First-principles data

## wurtzite AlN co-doped with Hf on 2.08% of cation sites and C on 2.08% of anion sites, fully relaxed, single Al47HfCN47 SQS, single domain
r²SCAN results
remark: not checked against measurements
elastic modulus C11: 399 GPa
elastic modulus C12: 141 GPa
elastic modulus C13: 106 GPa
elastic modulus C33: 368 GPa
elastic modulus C44: 123 GPa

## freestanding (100)-oriented film of TiO2 in the α-PbO2 structure (Pbcn, 10 cation layers thick), pristine surface, indexed using lattice parameters 4.5, 5.5 and 4.9 Å
LDA on r²SCAN+rVV10 geometries results
remark: not checked against measurements
surface energy σ (mean of both faces): 1.5 J/m2
absolute value of the vacuum-level discontinuity across the film: 0.00 eV